Computed values

DD-PBE0 on HSE06 geometries run on bixbyite In2O3, Ge_In-F_i complex, charge +1, spin 1/2, on the In site with 6 O at a mean 2.18 Å, about C1 symmetry, nucleus: In with 1 F at 2.14 Å and 6 O at 2.14 to 2.29 Å, 2.29 Å from the atom with the most spin (remark: a lower, rearranged state exists) finished: CQ(¹¹⁵In) = -113 MHz, N↑ − N↓ in the atom's Voronoi cell = -0.003 electrons